Calculated properties

| crystal | space group | system | method | remark | result | expt. |
|---|---|---|---|---|---|---|
| NbSe4W | P-6m2 | indium incorporated on the tungsten sublattice, 1 in 4 | PBE+D3(BJ) | - | lattice constant a 3.424 Å; lattice constant c 12.54 Å; mean distance from the doped site to its 6 nearest neighbours 2.702 Å; change in volume per atom 3.630 % | - |
| HfZrGeSiO8 | I-4 | - | r2SCAN+rVV10 | - | formation energy -3.16 eV per atom | - |
| GeSiO4 | P21/c | (010) surface, 6.6 Å film | HSE06@PBE | - | calculated smallest direct gap 4.633 eV | - |
| corundum-type In2O3 | R-3c | (0001) surface, 9.7 Å film | HSE06@PBE | - | ionization potential 7.72 eV | In2O3 (Ia-3): ionisation energy = 8.15 eV |
| CdI2-type PtSe2 | - | neutral platinum vacancy, under -1.5% of biaxial strain in the (0001) plane, 27-atom cell, Pt-rich | MACE-MPA-0 (machine-learned potential) | doubtful: it includes the strain energy of another functional's geometry | formation energy 1.61 eV | - |
| MoS16Sn3W4 | P-6m2 | - | PBE | - | density of states within about 0.4 eV of the Fermi level 0.168 states/eV per atom | - |
| (11-20)-oriented Al6LuTh surface | P-6m2 | 9.4 Å film | r²SCAN | - | surface energy 1.40 J/m² | - |
| (11-20)-oriented InN4ScY2 surface | R-3m | 8.4 Å film | PBE | - | ionization potential 3.34 eV | - |
| cubic Cu5Lu | - | neutral copper-on-lutetium antisite, 24-atom cell | PBE+D3 | - | density of states within about 0.4 eV of the Fermi level 0.429 states/eV per atom | - |
| (100)-oriented GePt2Si surface | Pmma | 9.9 Å film | PBE | - | surface energy 0.53 J/m² | - |
| TaTe8V | P422 | - | TPSS | doubtful: it includes the strain energy of another functional's geometry | formation energy -0.23 eV per atom | - |
| In3N7Sc4 | C2/m | tin incorporated on the indium sublattice (site 1 of 2), 1 in 6 | r²SCAN | - | lattice constant a 10.21 Å; lattice constant b 4.565 Å; lattice constant c 7.212 Å; mean distance from the doped site to its 6 nearest neighbours 2.232 Å; change in volume per atom -0.331 % | - |
| CdMgO6Zn4 | P3m1 | aluminum incorporated on the zinc sublattice (site 4 of 4), 1 in 12 | PBE+D3 | doubtful: it includes the strain energy of another functional's geometry | substitution energy -3.26 eV | - |
| S8Sn3Zr | C2/m | two-dimensional crystal, 1 layer | r2SCAN+D3(BJ) | - | formation energy -0.80 eV per atom | - |
| Ge3N4 | I-43d | - | PBE | doubtful: it includes the strain energy of another functional's geometry | formation energy 0.08 eV per atom | Ge3N4 (phase not stated): formation enthalpy = -65.27 kJ/mol (298 K) |
| monoclinic NiP2 | C2/c | (001) surface, 14.5 Å film | LAK | - | work function 5.08 eV | - |
| LiNbO2 | Cmcm | under -1% of biaxial strain in the (11-20) plane | PBEsol | - | lattice constant a 2.903 Å; lattice constant b 4.958 Å; lattice constant c 10.29 Å | - |
| BrCl5Rb2Sn | I4mm | - | PBE+D3 | - | mean electron effective mass 0.56 electron masses | - |
| zincblende CdSe | - | - | Stillinger-Weber (force field) | - | shear modulus (Hill average) 31.25 GPa; Young's modulus (Hill average) 78.48 GPa; elastic constant C11 87.50 GPa; elastic constant C12 36.53 GPa; elastic constant C44 35.82 GPa; Poisson's ratio (Hill average) 0.256 | CdSe (F-43m): Young's modulus = 53 GPa (film, on GaSb (211)B substrate, nanoindentation); CdSe (P63mc): shear modulus = 15.3 GPa, Poisson's ratio = 0.37 |
| MoAl5 | P6322 | (10-10) surface, 8.5 Å film | r²SCAN | - | work function 4.13 eV | - |
| TiSi3O8 | Cmmm | neutral O vacancy (site 2 of 3), 24-atom cell | PBEsol | - | mean outward shift of the defect site's first shell of neighbours -0.062 Å; largest shift of a host atom 0.285 Å | - |
| (100)-oriented MoTaW surface | Fmm2 | 4.7 Å film | PBE | - | work function 3.27 eV | - |
| AlInN2 | P-4m2 | - | PET-OMat-S (machine-learned potential) | - | shear modulus (Hill average) 80.51 GPa; Young's modulus (Hill average) 205.3 GPa; highest zone-centre vibration of the computed cell 637.1 cm⁻¹; energy of mixing from InN and AlN in the F-43m structure 62.09 meV/atom; Poisson's ratio (Hill average) 0.275; longitudinal speed of sound in a polycrystal 6.949 km/s | - |
| InGa2Sn3 | I-4m2 | - | LDA | doubtful: the cell and its end members may not have kept one structure | energy of mixing from GaSn and InSn in the I-4m2 structure 13.83 meV/atom | - |
| Ga4Se3Te | P2/m | - | LDA | doubtful: it includes the strain energy of another functional's geometry | formation energy -0.47 eV per atom | - |
| (010)-oriented GaInN2 surface | Cm | 8.4 Å film | SCAN | doubtful: it includes the strain energy of another functional's geometry | surface energy 1.61 J/m² | - |
| BiSbSeTe2 | P2/m | - | PBE+D3 | doubtful: it includes the strain energy of another functional's geometry | formation energy -0.24 eV per atom | - |
| BTaO4 | I41/amd | (110) surface, 6.6 Å film | PBEsol | - | electron affinity 4.65 eV | - |
| Pb4SnSe5 | I4/mmm | (100) surface, 8.5 Å film | PBE | doubtful: it includes the strain energy of another functional's geometry | surface energy 0.28 J/m² | - |
| Mg4SiGe | P4/mmm | - | MACE-MPA-0 (machine-learned potential) | - | volume 21.5 Å³ per atom | - |
| tetragonal PtS | - | - | PET-OMat-S (machine-learned potential) | - | elastic constant C44 31.94 GPa; Poisson's ratio (Hill average) 0.363; longitudinal speed of sound in a polycrystal 3.990 km/s; transverse speed of sound in a polycrystal 1.852 km/s; elastic Debye temperature 232.6 K | - |
| K2PdCl4 | P4/mmm | neutral Cl vacancy, under +0.75% of biaxial strain in the (001) plane, 28-atom cell, from the pure elements | PET-OMat-S (machine-learned potential) | - | formation energy 2.56 eV | - |